Calculated properties

pristine β-Si3N4(0001), surface N atom (bonded to 2 Si, and to Mg of the adsorbate; 0.3 Å below the adsorbate-free surface's top heavy atom; one of 2 alike) beside reacted MgCp2 (split into C5H5Mg (on N and Si) and C5H5 (on Si)), adsorbed at a surface density of 0.67 × 10¹⁴ per cm² by r²SCAN ΔSCF on r²SCAN+rVV10 geometries (remark: its lab check passed, but had no case like this; the surface is metastable, as it has a lower form; other products may be lower) -> N 1s core ionization energy (relative to the vacuum level of the surface with no adsorbate, calibrated using one experimental peak) 401.51 eV, N 1s chemical shift referenced to the substrate's own N 1s line -1.13 eV, N 1s XPS shift due to initial-state effects, measured from the substrate's own peak -1.01 eV, N 1s core-level shift from the substrate line (final-state part only) -0.12 eV